DFT results

Within DFT-PBEsol, orthorhombic SnSi3 (Fmm2) (+2% uniaxial deformation along [001]) is found to have a lowest q = 0 optical phonon frequency ν_opt (minus sign if imaginary) of 90.32 1/cm.

Within PET-OMAD-S (machine-learned potential), rhombohedral In2Ga2Sb3P (R3m) (+4.5% uniaxial deformation along [11-20]) is found to have an energy difference ΔE with respect to the unstrained lattice of 10.70 meV per atom and a stress along the uniaxial loading direction (positive for tension) of 2.541 GPa.

Within DFT-PBE, hexagonal dipotassium carbonate (P6_3/mmc) (+1.5% uniaxial deformation along [0001]) is found to have an energy difference ΔE with respect to the unstrained lattice of 0.094 meV per atom and a stress along the uniaxial loading direction (positive for tension) of 0.282 GPa.

tetragonal titanium oxydifluoride (P4/mmm) (pressurized to 1.5 GPa) was studied in PET-OMAD-S (machine-learned potential), where its mean atomic volume equals 13.8 Å3/atom.

trigonal Ga8Te4Se3S (P3m1) was studied in DFT (LDA) (remark: doubtful: the gap is so narrow that the bands may be crossed or inverted), where its calculated electronic band gap equals 0.12 eV.

monoclinic Ag4PdNiSn2 (Pm) (+1% biaxial strain parallel to (001)) was studied in PBE+rVV10L, where its D(E) averaged from about 0.2 eV below to about 0.2 eV above E_F equals 0.406 states/eV per atom.

NbTa2ReSe8 (P3m1) was studied in rev-vdW-DF2, where its mean atomic volume equals 21.6 Å3/atom.

MgPbPAs (R3m) was studied in PET-MAD-S 1.6 (machine-learned potential), where its Hill-averaged shear modulus G_H equals 19.36 GPa, its Young's modulus (Voigt–Reuss–Hill average) equals 51.11 GPa, its C11 equals 78.73 GPa, its C12 equals 41.48 GPa, its C13 equals 25.36 GPa and its C33 equals 84.44 GPa.